DFT results

r2SCAN+rVV10 run on Sr2PdGa (space group R3m) finished: density = 4.38 g/cm³, energy above competing phases = 24 meV/atom, cohesive energy = 3.39 eV/atom, states at Fermi level = 0.88 per eV per atom
r2SCAN run on Pt3 Zr5 (space group P6_3/mcm, No. 193) finished: density = 10.87 g/cm³, energy above competing phases = 17 meV/atom, cohesive energy = 6.58 eV/atom, states at Fermi level = 0.97 per eV per atom